Task: estimate the r2SCAN+rVV10//rev-vdW-DF2 result for Ti(N(CH3)2)4 adsorbed on Si-terminated C54-TiSi2(111) precovered with 13.2 H per nm² (1.82 nm² of surface per periodic cell) (remark: the same calculation in rev-vdW-DF2 missed its lab check on clean surfaces; the surface itself rearranges; the layer rearranges into a lower form than its reference; the layer has a lower arrangement that the search missed; the search may have missed a lower arrangement of the layer; may include a further rebuilding of the surface; the clean surface was searched harder than the layer).
Answer: change in adsorption energy from the clean surface (positive if weaker) 0.34 eV

Task: estimate the RPBE on rescaled r2SCAN geometries result for one He atom captured by the Al monovacancy in OsAl (Pm-3m) (He with 7 Al and 7 Os neighbors, one Os leaving its site to form the antisite Os_Al) (remark: not checked against measurements; the lone vacancy reconstructs, with one Os atom moved from its own site to a site of Al).
Answer: binding energy of interstitial He to the vacancy (positive if they attract, without zero-point energy) 3.21 eV and binding energy of interstitial He to the vacancy (positive if they attract, with zero-point energy from r2SCAN) 3.21 eV